Simulation summary

38° asymmetrical (-1 0 -2)//(-3 0 -1) grain boundary in TiSi2 (C54), with a the shortest axis and c the longest; PBEsol (remark: not checked against measurements); GBE: 1.36 J/m^2
O vacancy with added H near the interface of SiO2 on Si(001) (model 2), 0.8 Å into the Si from interface 1; HSE06 (remark: one site in one model; the passivant doesn't stay bonded at the defect); net spin magnetic moment in charge state 0: 1 Bohr magnetons; H–Si bond length, the shortest bond of the H atom, in charge state 0: 1.491 Å; q_IAO(H), charge state 0: -0.10 e; largest atomic Hirshfeld spin population, on Si, charge state 0: 0.53 Bohr magnetons
alpha-Al2O3, chromium at the aluminum position, net spin 4 μB at charge -1 and 5 μB at charge -2; DD-r2SCAN (remark: such values missed their lab check); reorganization energy in charge state -1, from the optimized geometry of charge state -2: 1.86 eV; HR factor, q = -1, starting at the q = -2 geometry: 41; 1D effective phonon energy ħΩ, charge -1, -1/-2 CCD: 39 meV; reorganization energy in charge state -2, from the optimized geometry of charge state -1: 1.82 eV; HR factor, q = -2, starting at the q = -1 geometry: 49; 1D effective phonon energy ħΩ, charge -2, -1/-2 CCD: 32 meV
formation of GeH3(NH2) and Ge(OH)4 from H2O and Ge(OH)3(NHGeH3) in aqueous solution, undissociated molecules at 1 mol/L in pure water, no explicit solvent; DLPNO-CCSD(T)/CBS//B3LYP-D4 plus ωB97M-V/SMD solvation (remark: checked against only a few measurements); ΔrG(25 °C): -12.8 kJ mol⁻¹
single gas-phase pair of neutral O and F atoms, lowest electronic state found, relative to the separate atoms; scalar-relativistic MP2 (remark: not checked against measurements); potential energy of interaction with the atoms 0.3 Å apart: 770.6 eV; potential energy of interaction with the atoms 0.35 Å apart: 534.6 eV; potential energy of interaction with the atoms 0.4 Å apart: 374.2 eV; potential energy of interaction with the atoms 0.45 Å apart: 264.8 eV; potential energy of interaction with the atoms 0.5 Å apart: 187.6 eV; potential energy of interaction with the atoms 0.6 Å apart: 94.90 eV
bare Mo(110), ordered monolayer of the carboxylic acid C7H6O2 (R-COOH → RCOO* + ½ H2, R = phenyl); r2SCAN+rVV10 on rev-vdW-DF2 geometries (remark: this kind of calculation missed its lab check; at one density or more, a carboxylate has bent over, and binds through its carbon too); packing density with the lowest energy per molecule among 3.58, 4.09 and 4.77: 3.58 molecules/nm²
4H-SiC, molybdenum in an interstitial position, net spin 1 μB at charge +1 and 0 μB at charge 0; DD-r2SCAN + one-dimensional multiphonon theory with HSE06 coupling (remark: other routes probably dominate; depends on where the coupling is taken; such values missed their lab check badly, and real capture can be far faster); electron capture cross-section σn at 300 K via direct multiphonon emission, defect charge q = +1 before capture: 2e-21 cm²
elementary step IrH(PF3)3* → IrH(PF3)2* + PF3* on IrAl(110) with mixed Al/Ir termination; r2SCAN+rVV10//rev-vdW-DF2 (remark: the same calculation in rev-vdW-DF2 missed its lab check; the barrier may be too low, as DFT didn't follow the whole path); activation barrier relative to the adsorbed reactant: 1.08 eV
diffusion of the Mo self-interstitial along the coincidence interface of tetragonal MoSi2(110) with two sheets of graphene, matched at 4:13 surface cells, rotated by 13.9°, graphene strained by 2.1% and 1.8%; rev-vdW-DF2 (remark: the same calculation in r2SCAN missed its lab check; an idealized interface); defect segregation energy with respect to bulk MoSi2 (negative = bound): -6.58 eV
β-Ga2O3 (C2/m, No. 12), phosphorus at the oxygen position, charge +1, on the O site with 3 Ga at 1.84 to 1.94 Å, atom: P with 1 O at 1.74 Å and 3 Ga at 2.22 to 2.24 Å, part of the defect; r2SCAN ΔSCF (remark: such values missed their lab check, which had only other elements); P 2p XPS chemical shift vs. P on the Ga site (q = +2): -4.55 eV; initial-state component of the P 2p XPS chemical shift, referenced to phosphorus substituting for gallium in the +2 charge state: -3.65 eV; final-state relaxation contribution to the P 2p BE shift (reference: P on the Ga sublattice at charge +2): -0.90 eV
hydroxylated α-cristobalite SiO2(101) with 4.9 single silanols per nm², reaction Al-O-H* + Hf(NMe2)4 → Al-O-Hf(NMe2)3* + HNMe2 (next cycle's ligand exchange; following O-H* + AlMe3 → O-AlMe2* + CH4 and then O-AlMe2* + H2O → O-AlMe(OH)* + CH4 and then O-AlMe(OH)* + H2O → O-Al(OH)2* + CH4; the grafted Al is bonded to one O and one OH of the surface), 1.63 nm² cell; transition-state theory on r2SCAN+rVV10 (remark: this method missed its lab check on barriers; a barrierless path may exist; a higher saddle may lie on the way; a lower path may exist; other bonds change too; the products lie above the transition state); log10 k_ads→TS (k in s⁻¹) at 100 °C: 5.2; log10 k_ads→TS (k in s⁻¹) at 200 °C: 6.8; log10 k_ads→TS (k in s⁻¹) at 300 °C: 7.9; log10 k_ads→TS (k in s⁻¹) at 400 °C: 8.7
a-InGaZnO (In:Ga:Zn = 5:1:6), O atom (bonded to 2 In and 2 Zn; 2.96 Å from the defect) at an O vacancy (charge 0; the missing O was bonded to 1 In and 3 Zn; nearest metals In at 1.5 Å, Zn at 1.8 Å, Zn at 1.9 Å, Zn at 2.6 Å and Zn at 3.0 Å); LAK on r2SCAN geometries (remark: such values missed their lab check; a learned potential made the glass); ¹⁷O quadrupole coupling constant (C_Q): -2.75 MHz
formation of Ta(CO)4* and cyclo[CCHCHCHCH]* from Ta(cyclo[CCHCHCHCH])(CO)4* on the Al3Ta(110) surface terminated by Al atoms; harmonic transition-state theory on RPBE//rev-vdW-DF2; log10(k1/s⁻¹), forward step, T = 200 °C: 11.8; log10(k1/s⁻¹), forward step, T = 300 °C: 12.1; log10(k1/s⁻¹), forward step, T = 400 °C: 12.3; lg(k_rev/s⁻¹) at 300 °C, site-normalised, unit coverages: 7.9
orthorhombic Sn2Ni3 (Pnma, No. 62), r2SCAN structure, axes b < a < c; r2SCAN; average Fermi velocity: 4.04 ×10⁵ m/s
diamond (C), arsenic at a substitutional site adjacent to a monovacancy, charge 0, spin 1/2, about C2h symmetry, nucleus: As with 6 C at 1.99 to 2.02 Å, part of the defect, 2.01 Å from the atom with the most spin; HSE06 (remark: the isotropic part lacks core polarization; in a test radical the isotropic part was over 25% off the all-electron value); smallest-magnitude principal value of the ⁷⁵As hyperfine tensor: -206 MHz; intermediate-magnitude principal value of the ⁷⁵As hyperfine tensor: -236 MHz; ⁷⁵As hyperfine principal component Azz (largest in magnitude): -250 MHz
alpha-GeSe (Pnma), C on Se's site; HSE06 (remark: may be too deep; a charge may not be stable; a less sure level); acceptor ionization energy (0/−): 0.26 eV; (0/−) CTL below the CBM: 1.10 eV
the reaction Ni(dmap)* → Ni(CH3N(CH2)CH2CH(CH3)O)* + H* on Ni-terminated δ-Ni2Si(100) (axes b < a < c), dmap: 1-dimethylamino-2-propoxide; harmonic transition-state theory on RPBE//rev-vdW-DF2 (remark: the barrier may be too low, as DFT didn't follow the whole path); log10(k1/s⁻¹), forward step, T = 200 °C: -0.3; log10(k1/s⁻¹), forward step, T = 300 °C: 2.1; log10(k1/s⁻¹), forward step, T = 400 °C: 3.8; lg(k_rev/s⁻¹) at 300 °C, site-normalised, unit coverages: 7.6
alpha-Ge, arsenic at a substitutional site adjacent to hydrogen in an interstitial position, at the measured lattice, charge 0; r2SCAN; Bader charge of one Ge atom 0.7 Å from the defect center: 0.27 e; Ge Bader charge averaged over 3 atoms located 2.6 Å from the center of the defect: 0.01 e; Ge Bader charge averaged over 3 atoms of the type with the lower signed value among 2 types 4.0 Å from the defect center: 0.04 e; Ge Bader charge averaged over 3 atoms of the type with the higher signed value among 2 types 4.0 Å from the defect center: 0.11 e; Ge Bader charge averaged over 4 atoms located 4.7 Å from the center of the defect: 0.01 e; Bader charge of one Ge atom 6.2 Å from the defect center: -0.01 e
Pu2C3-type Y2C3, r2SCAN structure; PBEsol; ρλ at constant λ: 49.9 ×10⁻¹⁶ Ω m²
amorphous ternary oxide containing indium and zinc in a mole ratio of 1 to 3, nearest metal to an H on metal at an O vacancy holding one H (charge +1); HSE06 on r2SCAN geometries (remark: such values missed their lab check; a learned potential made the glass; some sites aren't minima in HSE06; some sites include a lasting rearrangement of the glass); average magnitude of C_Q(⁶⁷Zn) over 12 such Zn sites: 18.6 MHz; ⁶⁷Zn C_Q magnitude (min of 12 Zn sites): 9.7 MHz; maximum magnitude of the ⁶⁷Zn quadrupolar coupling constant C_Q over 12 sites where that atom is Zn: 40.7 MHz; SD (1σ) of abs(C_Q) for ⁶⁷Zn over 12 Zn sites: 8.2 MHz
c-BAs, fluorine at the arsenic position; r2SCAN; number of singly occupied orbitals in the +1 charge state: 1; number of singly occupied orbitals in the 0 charge state: 0.0; number of singly occupied orbitals in the -1 charge state: 1; F local moment for q = +1 (PAW sphere): 0.02 Bohr magnetons; F local moment for q = -1 (PAW sphere): 0.03 Bohr magnetons
the reaction CH3CNHC* → CH3CNC* + H* on Rh(111); r2SCAN+rVV10//rev-vdW-DF2 (remark: not checked against measurements; the slab's lower magnetic state isn't used); energy change of the surface reaction, each species adsorbed on its own: 0.01 eV
Cl adsorbed on free-standing monolayer 1T-SnS2; r2SCAN+rVV10 (remark: not checked against measurements); binding energy of the free neutral atom to the sheet (positive if bound): 0.76 eV
gaseous LaCl2(OMe)⁺, doublet, cation of: dichloro(methoxo)lanthanum; ωB97X-D3(BJ); zero-point vibrational energy: 1.086 eV; smallest harmonic wavenumber: 32 cm⁻¹; maximum harmonic wavenumber ν̃_max: 3127 cm⁻¹
amorphous In-Ga-Zn oxide (In:Ga:Zn = 1:3:2), Ga atom (neighbours O at 1.89, 1.98, 2.06 and 2.18 Å; H at 1.65 Å; nearest metal Zn at 2.81 Å; 1.65 Å from the defect) at interstitial H (charge -1; as H on metal; nearest metals Ga at 1.6 Å, Zn at 2.0 Å, Ga at 2.6 Å, Ga at 2.9 Å and Ga at 3.0 Å); HSE06 ΔSCF on r2SCAN geometries (remark: not checked against measurements; a learned potential made the glass; usually not the lowest form at this charge; without the cell's charged background, about 0.2 eV higher per unit of positive charge); XPS chemical shift ΔEb of the Ga 2p level relative to its mean in the defect-free film: -0.15 eV
Ta replacing Si at the Σ11 (113)[1-10] STGB in fluorite-structure CoSi2, substituting on the most compressed Si site, one solute atom per 0.94 nm²; r2SCAN (remark: not checked against measurements; the solute relaxes over 1 Å off that site); ΔE_seg from a substitutional site in bulk CoSi2 (negative = attractive): 0.19 eV
Ir(111)-(2×2)-O (θ = 1/4, fcc sites), O atom (bonded to S, and to Ir of the surface; one of 2 alike) of intact adsorbed SO2, coverage 0.98 per nm²; PBEsol ΔSCF on r2SCAN+rVV10 geometries (remark: a bond of the surface opens); oxygen 1s electron binding energy below the Fermi level after calibration against a single experimental peak: 530.62 eV
cubic HfN (Fm-3m, No. 225), randomly distributed substitutional Cl on N sites, 2.9 per 100 lattice sites, or 6% of the N sites; PBEsol; D_calc: 13.8 g/cm³; ΔV/V0 vs. the defect-free crystal with equal site count (uncertainty ≥ 0.5 percentage points): 2.7 %
gaseous GaMe2(StBu), name: (tert-butanethiolato)dimethylgallium; ωB97X-D3(BJ); Hirshfeld charge on Ga: 0.46 e; q_Hirshfeld per Me ligand: -0.15 e; Hirshfeld charge on the tert-butanethiolato ligand: -0.16 e
short-circuited Ru(0001)/Pca2_1-Hf0.5Zr0.5O2(111)/Ru(0001) heterostructure, 6 cation planes thick, ordered alloy, hcp Ru strained to fit the film, abrupt single-domain model, polarization counted from cubic fluorite, with Ta in place of all the outermost cations and 1/2 O added for each outermost cation at its top interface, polarized away from the top interface; r2SCAN+rVV10 (remark: the same calculation in HSE06 missed its lab check); electron barrier height for polarization directed away from the interface: 1.20 eV; electron barrier height for polarization directed toward the interface: 2.06 eV; EF − EV at the interface that the polarisation points away from: 3.40 eV; depth of the valence-band maximum below the electrode Fermi level (P toward the interface): 2.54 eV
BiAlO3 crystallized in a perovskite lattice, stress-free, space group R3c, pseudocubic axes a ≤ b ≤ c, single domain at 0 K and fixed strain; PBEsol (remark: not checked against measurements; the cell is polar, so this may be a frozen ferroelectric's response); εs along a: 53.7; static κ along the b axis: 53.9; static permittivity parallel to the c axis: 53.9
V_Si near the Si4O5N2/Si(001) interface, 1.8 Å into the Si from interface 2, at a site bonded to 4 Si; HISS (remark: one site in one model; includes a wider rearrangement of the stack; not converged with the cell's size; the same calculation in HSE06 missed its lab check); effective correlation energy U for defect charge q = +1: 0.02 eV; effective correlation energy U for defect charge q = 0: 1.02 eV; effective correlation energy U for defect charge q = -1: 0.53 eV